We ran r²SCAN on the 24 Ga atoms in a-InGaZnO4 (cooling rate 270 K/ps) (melt-quench model no. 7, without defects) (remark: not checked against measurements; a learned potential made the glass) and found that its initial-state Ga 1s core-level shift (CLS) from the mean binding energy of all Ga sites, averaged over the 18 with 4 O nearest neighbours is 0.01 eV and its initial-state Ga 1s core-level shift (CLS) from the mean binding energy of all Ga sites, averaged over the 6 with 5 O nearest neighbours is -0.03 eV.

We ran r²SCAN on the 72 Ga atoms in a-Ga2O3 (melt-quench model no. 1, without defects) (remark: not checked against measurements; a learned potential made the glass) and found that its initial-state Ga 1s core-level shift (CLS) from the mean binding energy of all Ga sites, averaged over the 33 with 4 O nearest neighbours is 0.12 eV, its initial-state Ga 1s core-level shift (CLS) from the mean binding energy of all Ga sites, averaged over the 34 with 5 O nearest neighbours is -0.06 eV and its initial-state Ga 1s core-level shift (CLS) from the mean binding energy of all Ga sites, averaged over the 5 with 6 O nearest neighbours is -0.39 eV.

When the 12 Ga atoms in a-InGaZnO (In:Ga:Zn = 1:1:4) (melt-quench model no. 2, without defects) is calculated with r²SCAN (remark: not checked against measurements; a learned potential made the glass), the initial-state Ga 1s core-level shift (CLS) from the mean binding energy of all Ga sites, averaged over the 11 with 4 O nearest neighbours is -0.01 eV.

When the 12 Ga atoms in a-InGaZnO (In:Ga:Zn = 2:1:3) (melt-quench model no. 2, without defects) is calculated with r²SCAN (remark: not checked against measurements; a learned potential made the glass), the initial-state Ga 1s core-level shift (CLS) from the mean binding energy of all Ga sites, averaged over the 9 with 4 O nearest neighbours is 0.03 eV and the initial-state Ga 1s core-level shift (CLS) from the mean binding energy of all Ga sites, averaged over the 3 with 5 O nearest neighbours is -0.09 eV.

When the 8 Ga atoms in amorphous In-Ga-Zn oxide (In:Ga:Zn = 5:1:3) (defect-free, quenched sample 1) is calculated with r²SCAN (remark: not checked against measurements; a learned potential made the glass), the initial-state Ga 1s core-level shift (CLS) from the mean binding energy of all Ga sites, averaged over the 8 with 4 O nearest neighbours is 0.00 eV.

When the 18 Ga atoms in amorphous oxide of In and Ga in the atomic ratio 3:1 (melt-quench model no. 1, without defects) is calculated with r²SCAN (remark: not checked against measurements; a learned potential made the glass), the initial-state Ga 1s core-level shift (CLS) from the mean binding energy of all Ga sites, averaged over the 8 with 4 O nearest neighbours is 0.09 eV and the initial-state Ga 1s core-level shift (CLS) from the mean binding energy of all Ga sites, averaged over the 10 with 5 O nearest neighbours is -0.07 eV.

When the 21 Ga atoms in a-InGaZnO (In:Ga:Zn = 1:3:6) (melt-quench model no. 1, without defects) is calculated with r²SCAN (remark: not checked against measurements; a learned potential made the glass), the initial-state Ga 1s core-level shift (CLS) from the mean binding energy of all Ga sites, averaged over the 18 with 4 O nearest neighbours is -0.01 eV and the initial-state Ga 1s core-level shift (CLS) from the mean binding energy of all Ga sites, averaged over the 3 with 5 O nearest neighbours is 0.08 eV.

When the 16 Ga atoms in amorphous In-Ga-Zn oxide (In:Ga:Zn = 4:2:3) (defect-free, quenched sample 2) is calculated with r²SCAN (remark: not checked against measurements; a learned potential made the glass), the initial-state Ga 1s core-level shift (CLS) from the mean binding energy of all Ga sites, averaged over the 12 with 4 O nearest neighbours is -0.01 eV and the initial-state Ga 1s core-level shift (CLS) from the mean binding energy of all Ga sites, averaged over the 4 with 5 O nearest neighbours is 0.04 eV.